Computed values

## ordered GaAs0.8Sb0.2 (No. 160), at p = 1.5 GPa
DFT-PBEsol results
theoretical Eg: 0.00 eV

## K2SeSO5 (No. 1)
DD-r2SCANH results
theoretical direct gap Eg,dir: 7.956 eV

## MgAg2Sn (No. 123)
DFT-HSE06 results
ΔEf: -0.12 eV/atom

## Pt3InSb (No. 187)
MACE-MPA-0 (machine-learned potential) results
volume per atom: 19.8 Å³/atom

## HfZrRu2Sb2 (No. 115), uniaxial ε_[110] = +2.4%, ε⊥ = 0
DFT-HSE06 results
theoretical Eg: 0.00 eV

## Cd2Hg4SOTe4 (No. 5)
SevenNet-0+D3(BJ) (machine-learned potential) results
remark: doubtful: it relaxed to a cell whose proportions differ from the given one's by over 8%
volume per atom: 29.8 Å³/atom

## PtAg2In (I-4m2)
HSEsol+SOC results
theoretical Eg: 0.00 eV

## Al2TeSe4 (I4/m), +1% biaxial strain in the (001) plane
DFT-r2SCAN results
lowest zone-centre optic mode frequency (negative when imaginary): 89.27 cm-1
lattice thermal conductivity at room temperature, averaged over x, y and z: 4.166 W m⁻¹ K⁻¹
κL perpendicular to c at room temperature: 3.456 W m⁻¹ K⁻¹
lattice thermal conductivity parallel to c (300 K): 5.587 W m⁻¹ K⁻¹
mean phonon thermal conductivity κph at room temperature, excluding phonon-isotope scattering: 4.253 W m⁻¹ K⁻¹

## InGa4P2As3 (R3m), -1.2% biaxial strain in the (0001) plane
MACE-MPA-0 (machine-learned potential) results
lowest zone-centre optic mode frequency (negative when imaginary): 39.40 cm-1

## Sr3Ga2O6 (No. 139)
optPBE-vdW results
hole effective mass mh* harmonically averaged over directions: 1.158 mₑ

## SrRuRhP2 (No. 119)
DFT-HSE06 results
remark: without LO-TO splitting
maximum zone-center phonon frequency (no LO-TO splitting): 413 cm-1

## Ta3VW4 (No. 65)
DFT-PBEsol results
Debye temperature from elastic constants: 273.6 K